Simulation summary

Within WC, the (001) surface of ScPd4Au5 [P-1] (18.2 Å film) is found to have a mean density of states in a window of roughly ±0.2 eV centred on EF of 0.332 states/eV per atom.